First-principles data

* Ti2VW (F-43m): r²SCAN shear modulus 35 GPa, Young's modulus 98 GPa
* Zr2TlC (R-3m, rhombohedral): r²SCAN shear modulus 79 GPa, Young's modulus 197 GPa
* TaP (I41md, tetragonal): r²SCAN shear modulus 128 GPa, Young's modulus 320 GPa
* BPH4 (Amm2, orthorhombic): r2SCAN+rVV10 shear modulus 10 GPa, Young's modulus 26 GPa
* LuSi3O (P-3m1, trigonal): r2SCAN+rVV10 shear modulus 71 GPa, Young's modulus 175 GPa
* La3BiFe4O12 (R3): r2SCAN+U shear modulus 76.5 GPa, Young's modulus 198 GPa
* BiScCl6 (P-31c, trigonal): r²SCAN shear modulus 4 GPa, Young's modulus 10 GPa
* Co3Si2P4 (P21/c, monoclinic): r²SCAN shear modulus 119 GPa, Young's modulus 290 GPa